Simulation summary

PET-OMAD-S (machine-learned potential) gives monoclinic Ba2Cu3AgO4 in C2/m, monoclinic (under uniaxial strain of +2% in the [010] direction, other dimensions fixed) a total energy per atom referenced to zero strain of 2.091 meV atom⁻¹ and a uniaxial stress (tension positive) of 1.993 GPa.

DFT-PBEsol gives tetragonal Mg2CdZnO4 in P-4m2, tetragonal ((001) in-plane biaxial strain of +3%, no out-of-plane cell relaxation) a total energy per atom referenced to zero strain of 16.17 meV atom⁻¹ and an avg. in-plane stress (+ = tension) of 6.788 GPa.

DFT (LDA) gives monoclinic Ag2Ga2S3Te in C2, monoclinic ((001) plane strained biaxially by -3%) a total energy per atom referenced to zero strain of 9.571 meV atom⁻¹ and an avg. in-plane stress (+ = tension) of -2.222 GPa.

Stillinger-Weber (force field) gives wurtzite ZnS in P63mc (-1.2% uniaxial strain along [11-20]) a total energy per atom referenced to zero strain of 0.631 meV atom⁻¹ and a uniaxial stress (tension positive) of -0.859 GPa.

DFT-PBEsol gives rhombohedral Mg2Zn3S4Te in R3m, rhombohedral ((0001) plane strained biaxially by -0.75%) a total energy per atom referenced to zero strain of 0.924 meV atom⁻¹ and an avg. in-plane stress (+ = tension) of -0.894 GPa.

GFN1-xTB (tight binding) predicts that GeSi5C2 in Pmm2 (+1.2% uniaxial strain along [100]) has a total energy per atom referenced to zero strain of 1.400 meV atom⁻¹ and a uniaxial stress (tension positive) of 2.312 GPa.

DFT-HSE06 gives FeSi in Pm-3m (+2% biaxial strain in the (110) plane) a total energy per atom referenced to zero strain of 11.02 meV atom⁻¹ and an avg. in-plane stress (+ = tension) of 8.545 GPa.

DFT-PBEsol gives monoclinic Rb2PbCd2Se4 in C2/m, monoclinic (+1% [010] uniaxial strain) a total energy per atom referenced to zero strain of 0.397 meV atom⁻¹ and a uniaxial stress (tension positive) of 0.418 GPa.

r2SCAN+rVV10 predicts that monoclinic HPbSeCl in C2/m, monoclinic ((001) in-plane biaxial strain of +3%, no out-of-plane cell relaxation) has a total energy per atom referenced to zero strain of 5.278 meV atom⁻¹ and an avg. in-plane stress (+ = tension) of 1.052 GPa.

optB88-vdW predicts that rhombohedral ordered GaTe0.5Se0.5 in R3m, rhombohedral ((0001) plane strained biaxially by -1.5%) has a total energy per atom referenced to zero strain of 3.789 meV atom⁻¹ and an avg. in-plane stress (+ = tension) of -1.324 GPa.

DFT-r2SCAN predicts that HgGaAlS3Se in P1 (-3% biaxial strain in the (010) plane, other dimensions held) has a total energy per atom referenced to zero strain of 14.94 meV atom⁻¹ and an avg. in-plane stress (+ = tension) of -3.606 GPa.

DFT-PBEsol predicts that zinc-blende CdS in F-43m (+2% uniaxial strain along [110]) has a total energy per atom referenced to zero strain of 1.504 meV atom⁻¹ and a uniaxial stress (tension positive) of 0.982 GPa.